Computed values

When MgZnTi2O6 (R3) is calculated with r2SCAN, the formation energy is -3.0 eV per atom. We ran HSE06 on Cu2CdGeTe4 (I-42m) and found that its net magnetic moment is 0.0 μB per atom. When Na3ScCl6 (P21/c) is calculated with r2SCAN+rVV10, the net magnetic moment is 0.0 μB per atom. We ran r2SCAN on Pd4Cu5Ge (P-1) and found that its net magnetic moment is 0.0 μB per atom. We ran r2SCAN+rVV10 on Y3ZrN4 (01-15) (R-3m) and found that its work function is 2.4 eV. When Er4PdHg (F-43m) is calculated with r2SCAN+rVV10, the elongation of the equilibrium shape is 1, the flatness of the equilibrium shape is 1, the mean surface energy of the equilibrium shape is 1.42 J/m², the formation energy of a 5 nm particle is -0.325 eV per atom, the sphericity of the equilibrium shape is 0.98 and the share of the equilibrium shape on {100} is 2.3 %. We ran r2SCAN on the (10-12) surface of AlB2-type CaGa2 (P6/mmm) and found that its surface energy is 0.9 J/m². We ran r2SCAN+U on CrP3O9 (10-11) (P-6c2) (remark: may be polar) and found that its surface energy is 1.1 J/m². We ran PBEsol on ZrHg3 (Pm-3m) and found that its density is 13.87 g/cm³, its energy above competing phases is -28 meV/atom and its states at Fermi level is 0.83 per eV per atom. We ran PBEsol on ZrNiSi2 (Cmcm) and found that its bulk modulus is 171 GPa. We ran r2SCAN on Mn4FeAl5 (P4/m) and found that its shear modulus is 79 GPa and its Young's modulus is 189 GPa. We ran r2SCAN on Cu16OsMo7O32 (P1) (remark: the magnetic order is undecided) and found that its net magnetic moment is 0.0 μB per atom.